Simulation summary

a stack of monoclinic HfO2(010) between Mo(110) electrodes with 5.6 more O per nm² (the stack's interface 1) was studied in LAK (remark: one small model of the interface; the same calculation in HSE06 failed its lab check), where its barrier for electron emission from the metal Fermi level to the oxide conduction band edge equals 1.47 eV.
An O atom (bonded to 2 Si at 1.64 Å with an angle of 157°; 1.6 Å from the defect's centre; 0.2 Å into the Si from the interface) at a Si dangling bond (backed by two Si and one O) (charge 0; spin moment 1 μB; 0.6 Å into the Si from the interface) in a stack of HfO2 on Si(001) was studied in PBEsol ΔSCF on HSE06 geometries (remark: atoms' shifts narrowly missed their lab check; one small model of the interface), where its O 1s core-level shift in the initial-state approximation, with respect to the same atom in the absence of the defect equals 0.06 eV and its final-state relaxation contribution to the O 1s BE shift vs. the same atom with no defect equals -0.17 eV.
the aqueous cleavage of the Si-N bond of Si(NH2)-NH at a corner of the cage Si4(NH)6, whose other corners bear H (a cluster model of silicon nitride) by HF with H3O⁺ (3 further explicit waters, etchant at 1 mol/L, its parts already together, direct path with no adduct) was studied in B3LYP-D4/C-PCM (remark: this method missed its lab check; ωB97M-V's Si-N barriers are far below those from measured etch rates), where its free energy rise between the two structures that determine the ωB97M-V barrier (25 °C) equals 25.3 kJ/mol.
SiH2I2* dissociation to SiH2I* + I* at the (111) surface of molybdenum was studied in harmonic transition-state theory on rev-vdW-DF2 (remark: this method missed its lab check on barriers; it probably has a faster way to split; no saddle, as the path falls straight to the products; a reactant or product has no intact minimum; further bonds break past the saddle), where its log10 of the forward rate constant in s⁻¹ at 200 °C equals 10.3, its log10 of the forward rate constant in s⁻¹ at 300 °C equals 10.8, its log10 of the forward rate constant in s⁻¹ at 400 °C equals 11.1 and its log₁₀ of the surface reaction probability per collision from the gas phase at 300 °C equals 0.0.
The reaction F* + aniline → NHPh* + HF on amorphous HfO2 surface with 6.7 F atoms per nm² (1.19 nm² periodic slab, gas held at 10 Pa) was studied in transition-state theory on rev-vdW-DF2//r2SCAN+rVV10 (remark: this method missed its lab check on sticking probabilities; includes a rearrangement of the surface; one patch of a glass that a learned potential made; the slab has a lower form), where its log10 of the net rate per site in s⁻¹ at 150 °C, ignoring competing reactions equals -13.7, its log10 of the net rate per site in s⁻¹ at 250 °C, ignoring competing reactions equals -9.8, its log10 of the net rate per site in s⁻¹ at 350 °C, ignoring competing reactions equals -8.2 and its log10 of the net rate per site in s⁻¹ at 450 °C, ignoring competing reactions equals -7.1.
an unsupported monoclinic θ-Al2O3(100) film (C2/m, 6 cation layers) (11.8 × 2.9 × 5.6 Å cell setting, 2×1 lateral supercell, uptake of 3 H2O per 33 Å² of each surface) was studied in one-shot HSE06 on r2SCAN+rVV10 orbitals and geometries (remark: the same calculation in r2SCAN+rVV10 missed its lab check), where its surface formation energy (mean of both faces, relative to the crystal and free H2O at 0 K) equals -0.20 J/m^2 and its total-energy change on adsorption per H2O added to the pristine slab (negative if stabilizing) equals -0.594 eV.
Within r2SCAN-D4//PBE0-D3(BJ), the gas-phase reaction SF5 → SF4 + F (remark: not checked against measurements) is found to have a bond dissociation enthalpy at 298 K of 197.1 kJ/mol.
Within DFT (LDA), polar orthorhombic (Pca21) Hf0.5Zr0.5O2 with Ce on 6.25% of the cation sites (uniform switching with polar-spacer interchange, (001) film, ε_biax = 0%, one quasirandom Hf15Zr15Ce2O64 cell) (remark: not checked against measurements) is found to have a ferroelectric switching barrier of 46.1 meV per formula unit, an energy of the switched state relative to the initial state, with the dopant sites unchanged of -0.3 meV per formula unit and a spontaneous polarization P_s (half the switched charge along c) of 53.5 μC cm⁻².
the (50-52)[1-210] STGB in hcp Ru was studied in LAK + Landauer transport (remark: the same calculation in r2SCAN missed its lab check), where its areal resistance equals 0.766 fΩ m², its mean reflection coefficient for electrons equals 53.1 % and its ballistic Landauer conductance per unit area equals 0.6932 ×10¹⁵ S/m².
Hf-doped ZnO (P63mc, 2.08% of Zn sites substituted, 8.8×10²⁰ cm⁻³) (neutral dopants in a periodic supercell, undoped r2SCAN lattice parameters, without SOC) was studied in HSE06 on r2SCAN geometries (remark: this method missed its lab check), where its Moss–Burstein shift from rigid-band filling of the pure host to the same electron concentration equals 1.632 eV, its optical mass m_opt of the unperturbed host bands filled to the same electron concentration equals 0.494 m₀ and its unscreened plasmon energy of the undoped host at matched electron density in the rigid-band approximation (RBA) equals 2.22 eV.
the complexation equilibrium [AuBr(H2O)3]²⁺ + Br⁻ ⇌ [AuBr2(H2O)2]⁺ + H2O in water was studied in ωB97M-V/SMD//B3LYP-D4 with no outer waters (remark: this method missed its lab check; the method's mean absolute error on like measurements is 8.1 log units), where its log10 K_assoc at T = 25 °C equals 26.3 and its standard free energy of reaction (ΔG°_r, 25 °C) equals -150.0 kJ/mol.
A C atom (bonded to 3 F and C) of intact adsorbed CF3COOH on bare Rh(111) (coverage 1.01 per nm²) was studied in PBEsol ΔSCF on r2SCAN+rVV10 geometries (remark: its lab check passed, but had no case like this), where its C 1s core-level binding energy (CLBE, Fermi-level reference, aligned to one measured peak) equals 290.85 eV.
an Y atom occupying an Ru site in amorphous Ru50Ta50 (avg. over sites) was studied in PBEsol on r2SCAN geometries (remark: the same calculation in r2SCAN missed its lab check; a learned potential made the glass; some hops end in hardly any well; only 2 sites gave a value; sites were chosen for an easy hop of the host's atom), where its difference in vacancy-mediated diffusion activation energy from Ru self-diffusion, taken as barrier difference less vacancy binding energy equals -1.67 eV.
One H2O molecule in regular-density glassy SiO2 (structure created by bond switching) was studied in transition-state theory on PBE0-D3(BJ) on r2SCAN+rVV10 geometries (remark: not checked against measurements; the glass is a bond-switching model; uncertain by an order of magnitude or more; a real film may be far more permeable; in some cells a lower path may be missing), where its log₁₀[P/(mol m⁻¹ s⁻¹ Pa⁻¹)] for the dilute gas at 200 °C, 5-cell median equals -18.3, its log₁₀[P/(mol m⁻¹ s⁻¹ Pa⁻¹)] for the dilute gas at 400 °C, 5-cell median equals -17.4 and its log₁₀[P/(mol m⁻¹ s⁻¹ Pa⁻¹)] for the dilute gas at 900 °C, 5-cell median equals -16.3.
The reaction GeH4(g) → GeH3* + H* (dissociative adsorption; GeH3 goes to the Si adatom and H to the Si rest atom) at an adatom and the nearest rest atom (bare Si and bare Si) on clean Si(111)-2×2 with adatoms (1.54 nm² cell) was studied in transition-state theory on HSE06-D3(BJ)//r2SCAN+rVV10 (remark: r2SCAN+rVV10 missed its lab check on barriers), where its log10 of the rate constant in s⁻¹ from the adsorbed state at 800 °C equals 8.0 and its log10 of the rate constant in s⁻¹ from the adsorbed state at 1000 °C equals 8.6.
a free-standing Hf0.5Zr0.5O2 slab (parent phase: non-polar orthorhombic Pbcn, orientation: (010), cation layers: 8) (orientation given in the axes of a 4.9 × 5.7 × 5.2 Å cell, Hf planes alternating with Zr planes, both faces clean) was studied in one-shot HSE06 on r2SCAN+rVV10 orbitals and geometries (remark: not checked against measurements; the k-mesh can miss a band edge), where its χ (from bulk CBM, face with higher E_vac) equals 2.43 eV and its electron affinity E_vac − E_C (bulk E_C, lower of the two faces' vacuum levels) equals 1.95 eV.
The Ti_i defect in beta-silicon nitride (P63/m) was studied in DFT-r2SCAN, where its nearest-neighbour Ti–N distance, charge state +3 equals 2.18 Å, its nearest-neighbour Ti–N distance, charge state +2 equals 2.40 Å, its nearest-neighbour Ti–N distance, charge state +1 equals 2.44 Å, its nearest-neighbour Ti–N distance, charge state 0 equals 2.45 Å and its nearest-neighbour Ti–N distance, charge state -1 equals 2.48 Å.
gaseous [Au(Me-amd)]2 (Me-amd: N,N'-dimethylacetamidinato) was studied in ωB97M-V//PBE0-D3(BJ), where its ground-state spin multiplicity equals 1.
Within ωB97X-D3(BJ), gaseous SiOBr2 (name: dibromooxosilicon) is found to have a zero-point vibrational energy (ZPVE) of 0.177 eV.
An O vacancy holding one H (charge 0; as H on metal; the missing O was bonded to 3 Ga; nearest metals Ga at 1.8 Å, Ga at 2.0 Å, Ga at 2.1 Å, Ga at 3.2 Å and Ga at 3.4 Å) in am-Ga2O3 was studied in LAK on r2SCAN geometries (remark: not checked against measurements; a learned potential made the glass; this form is never the stable one in HSE06), where its root-mean-square width of the entire electron spin resonance spectrum arising from indium, gallium and hydrogen hyperfine interactions equals 86.0 mT, its standard deviation of the complete electron paramagnetic resonance line shape from hyperfine coupling to all indium, gallium and hydrogen nuclei but the single largest contributor equals 21.0 mT and its unpaired-spin participation ratio relative to the cell size (about 180 atoms) equals 0.032.
Cl on Os's site in OsAl (Pm-3m) was studied in PBEsol + defect scattering theory (remark: not checked against measurements; spin-orbit coupling would change it), where its dilute-limit defect resistivity per at.% equals 11.5 μΩ cm per at.%.
the gas-phase reaction Zn(NEt2)2 + H2O → Zn(NEt2)(OH) + HNEt2 was studied in ωB97M-V//PBE0-D3(BJ) (remark: not checked against measurements; the saddle lies below the separated products; the reactants first form a complex; the barrier from the reactants' complex may be much higher), where its H_TS − ΣH(separated reactants) at 298 K, one step equals -21.2 kJ/mol, its activation Gibbs energy ΔG‡ at 298 K and 1 bar for a single step, with separated reactants as the zero of energy equals 24 kJ/mol, its activation Gibbs energy ΔG‡ at 500 K and 1 bar for a single step, with separated reactants as the zero of energy equals 54 kJ/mol and its activation Gibbs energy ΔG‡ at 700 K and 1 bar for a single step, with separated reactants as the zero of energy equals 83 kJ/mol.
perovskite BaTiO3 with 5 Ti replaced by Hf in a supercell of 8 formula units (1 SQS cell, unstressed, sp. gr. Pm, a_pc ≤ b_pc ≤ c_pc) was studied in DFT (LDA) (remark: not checked against measurements), where its a-axis lattice constant equals 4.047 Å, its cell parameter along the b axis equals 4.077 Å, its lattice constant c equals 4.077 Å, its cell volume divided by the number of formula units equals 67.27 Å^3, its mean octahedron–anion–octahedron bond angle equals 174.3 deg and its maximum lattice angle deviation from 90° equals 0.1 deg.
Pt(MeCp)Me3 adsorbed on fluorinated monoclinic ZrO2(-111), with 18.0 F per nm² (coverage 0.75 × 10¹⁴ cm⁻², molecular state) was studied in ωB97M-V//r2SCAN+rVV10 (remark: not checked against measurements; the surface is metastable, as it has a lower form; a bond of the surface opens), where its adsorption energy E_ads (negative = exothermic) equals -0.80 eV.